{"formula": "Y-for-Hf substitution at a (011)-plane 90° domain wall with head-to-tail polarization in the Pca2_1 phase of HfO2", "case": "a twin that exchanges b and c, by the operation (a,c,b), charge -1, defect at (0, 0, 0) of the non-polar parent's cell, one defect per 74 Å² of wall, wall moving with oxygen staying in its cation tetrahedron", "xc": "PBEsol on r2SCAN+rVV10 geometries", "remark": "not checked against measurements; the periodic cell distorts the wall's potential step; uncorrected for its images' field, which can attract the wall", "domain-wall step barrier through the defect, easier direction [eV]": 0.023, "energy barrier for the domain wall to step through the defect in the harder direction [eV]": 0.185, "overall activation energy for the domain wall to cross the defect, easier direction [eV]": 0.244, "ΔE_barrier for the DW to pass the defect, overall, harder direction [eV]": 0.272}
{"formula": "substitutional Te on the Ga site in freestanding GaTe monolayer", "xc": "r2SCAN+rVV10", "remark": "such values missed their lab check", "charge-state transition level (−/2−) referenced to the VBM [eV]": 2.31, "charge-state transition level (−/2−) under the CBM [eV]": -0.47, "Fermi-level position of the -1/-2 charge-state transition, with the vacuum level as zero [eV]": -3.22}